With r²SCAN ΔSCF on r²SCAN+rVV10 geometries, we obtain for an N atom (in a molecule with no bond to the surface; bonded to H, C and N; donating an H bond to O) of intact adsorbed 1,2,4-triazole on amorphous SiO2 surface at a coverage of 4.1 OH per nm² (surface concentration Γ = 0.69 nm⁻²) (remark: not checked against measurements; one small patch, and a learned potential made the glass; the surface is metastable, as it has a lower form) a core-level N 1s binding-energy shift (relative to N bonded to H, C and N in gaseous triazole) of -0.26 eV, an initial-state part of the N 1s shift (relative to N bonded to H, C and N in gaseous triazole) of 0.63 eV and a final-state (screening) part of the N 1s shift (relative to N bonded to H, C and N in gaseous triazole) of -0.89 eV.
Calculations on one triplet O2 molecule in fluorosilicate glass (SiOF) with 7% F (modelled as Si36F8O68) (at one cell's bottleneck, in a ring of 7 Si and 7 O atoms, centred 2.06 Å from the nearest atom of the undisturbed glass, closest contact O to O 2.57 Å, at the transition state) with r²SCAN+rVV10 (remark: the glass is a bond-switching model; the search can miss sites where the gas takes an electron or reacts) yield a guest harm. vib. freq. (highest, glass fixed) of 1610 cm-1, a guest harm. vib. freq. (2nd highest, glass fixed) of 250 cm-1, a harmonic vibrational frequency of the guest's 3rd highest mode with the glass atoms frozen of 180 cm-1, a 4th highest guest harmonic frequency in the frozen-host approximation of 180 cm-1 and a 5th highest guest harmonic frequency in the frozen-host approximation of 150 cm-1.
With rev-vdW-DF2, we obtain for single Mo atom on freestanding monolayer 1H-TaS2 with an O_S substitutional defect in the upper face (adsorbed from below) (remark: the same calculation in r2SCAN+rVV10 missed its lab check) a h above the central plane of the sheet of -2.00 angstrom.
Calculations on the Si–O bond-breaking reaction of the SiO2 model cluster Si(OSiH3)(OH)2-OSiH3 with HF and H3PO4 in water (1 M pre-complexed etchant, +3 explicit H2O, associative route) with ωB97M-V/C-PCM//B3LYP-D4 (remark: this method missed its lab check; in ωB97M-V/SMD it lies below a neighboring minimum, so is no barrier from that side) yield a free energy of the hydrogen-transfer transition state TS2 with respect to the isolated reactants at 25 °C of 48.4 kJ/mol.
With r²SCAN ΔSCF on r²SCAN+rVV10 geometries, we obtain for a surface Si atom (bonded to 4 Ni and Si, and to S of the adsorbate; level with the adsorbate-free surface's top heavy atom) beside intact adsorbed COS on clean (010) face of orthorhombic NiSi (Pnma, shortest axis b) (surface concentration Γ = 0.89 nm⁻²) (remark: its lab check passed, but had no case like this; the thin slab distorts; the surface is metastable, as it has a lower form) an EB(Si 2p3/2) (EF = 0, calibrated to one experimental line) of 99.53 eV, a Si 2p3/2 relative binding energy (substrate line set to zero) of -0.04 eV, a Si 2p3/2 core-level shift excluding final-state screening, relative to the same line of the substrate of 0.13 eV and a final-state contribution to the Si 2p3/2 core-level shift relative to the substrate peak of -0.17 eV.
With ωB97M(2) with measured sublimation enthalpies and rev-vdW-DF2's formation energy of the solid, we obtain for the reaction Ti(CH3CH(CH3)O)4(g) + 5 Al(CH3)3(g) → TiAl(s) + 4 Al(CH3CH(CH3)O)(CH3)2(g) + 7/3 CH3CCH(g) + 35/6 H2(g) (remark: the same calculation in ωB97M-V missed its lab check) a 298 K reaction enthalpy of 5.67 eV.
Calculations on cluster of 5 In atoms on Si(111) terminated by a single H on each top Si atom (lowest-energy 3D or upright configuration) with r²SCAN+rVV10 yield a smallest In-In separation within the cluster of 2.83 angstrom, a distance to the nearest surface H atom of 2.27 angstrom, an overall charge state of the cluster from Bader charge analysis of 0.33 e, a net Hirshfeld spin moment of the cluster of 0.9 μ_B and an adhesion energy of the cluster to the support, without cluster relaxation energy (positive = attractive) of 0.89 eV.
Calculations on bulk InAs (F-43m) in which 3.12% of the indium sites are occupied by tin (impurity density 5.6×10²⁰ cm⁻³) (periodic impurity array (q = 0), undoped r2SCAN+rVV10 latt. params., w/o SOC) with LAK on r²SCAN geometries (remark: the same calculation in HSE06 missed its lab check) yield an optical band gap widening of the undoped host with the same number of electrons in the rigid-band model of 1.291 eV, an optical effective mass for the same electron doping modeled by a rigid Fermi-level shift in the undoped host of 0.251 m_0 and an unscreened intraband plasma energy ħω_p of the dopant-free host with the Fermi level rigidly shifted to the same electron density of 1.75 eV.
Calculations on an O atom (bonded to 4 In at 2.06 to 2.32 Å) in amorphous In2O3 (a-In2O3) (quenched structure 3, no defects) with r2SCAN (remark: such values missed their lab check; a learned potential made the glass) yield a ¹⁷O quadrupole coupling constant (C_Q) of -1.47 MHz and an asymmetry parameter of the nuclear quadrupole interaction of 0.56.
Calculations on an In atom (bonded to 6 O; 3.73 Å from the defect) at an O vacancy holding two H (charge 0; as two H on metals; the missing O was bonded to 2 In and 2 Zn; nearest metals In at 2.2 Å, In at 2.2 Å, Zn at 2.6 Å, Zn at 3.1 Å and In at 3.7 Å) in a-InGaZnO (In:Ga:Zn = 2:1:2) with HSE06 on r²SCAN geometries (remark: such values missed their lab check, which had only other elements; a learned potential made the glass) yield a ¹¹⁵In nuclear quadrupole coupling constant (C_Q) of -368 MHz.
Calculations on bulk SiGe (F-43m) in which 3.7% of the silicon sites are occupied by bismuth (impurity density 8.7×10²⁰ cm⁻³) (ordered alloy supercell, periodic charge-neutral doping, pristine r2SCAN lattice constants, SOC not included) with r2SCAN (remark: the same calculation in HSE06 missed its lab check) yield an optical effective mass for the same electron doping modeled by a rigid Fermi-level shift in the undoped host of 0.377 m_0 and an unscreened intraband plasma energy ħω_p of the dopant-free host with the Fermi level rigidly shifted to the same electron density of 1.78 eV.
Calculations on the aqueous oxidation of the Si-Si bond of Si(SiH3)(NH2)(OH)-SiH3 (a cluster model of silicon with nitrogen) by peracetic acid (1 M etchant, +3 explicit H2O, multi-step oxidation) with ωB97M-V/C-PCM//B3LYP-D4 (remark: this method missed its lab check; the change with temperature is unreliable) yield a base-10 logarithm of the per-bond Eyring rate in s⁻¹ at 80 °C and an etchant concentration of 1 mol L⁻¹ of 3.7.
With r²SCAN-D4//ωB97X-D3(BJ), we obtain for the gas-phase ion-pair formation e⁻ + BH2(OMe) → BH(OMe)⁺ + H⁻ + e⁻ (remark: not checked against measurements) a thermochemical onset at 0 K of 10.08 eV.
With r2SCAN, we obtain for Sn-substituted Pca2₁ HfO2, 3.12% of cation sites (stress-free, one Hf31SnO64 SQS, homogeneous ferroelectric reversal along the tetragonal-mediated path) (remark: the same calculation in r2SCAN+rVV10 missed its lab check; real films switch at far lower fields) an Ec,int from the path's maximum slope, forward direction of 17.8 MV/cm and an Ec,int from the path's maximum slope, backward direction of 20.5 MV/cm.
With PBEsol, we obtain for a 5-atom Mo cluster on TiN(111) terminated by a complete NH layer at the positions of the next N layer (unreacted adsorbed state) (remark: the same calculation in r2SCAN+rVV10 missed its lab check; rests on an intact structure that is metastable against reacting with the surface; an idealized termination) an energy of the heaped or upright form less the flat-lying form of -3.95 eV.
Calculations on chlorine on the carbon site in 4H-CSi (4H polytype, C(h) site, q = +3, no phonon-carrier scattering, defect concentration 1×10²⁰ cm⁻³, directionally averaged) with r²SCAN + T-matrix and Boltzmann transport (remark: this method missed its lab check on dopants that give free carriers; the defect's scattering is probably a little low) yield a 300 K lattice thermal conductivity with phonon MFPs boundary-limited to 20 nm of 23.9 W/(m K), a 300 K lattice thermal conductivity with phonon MFPs boundary-limited to 100 nm of 50.5 W/(m K) and a 300 K lattice thermal conductivity with phonon MFPs boundary-limited to 1000 nm of 103 W/(m K).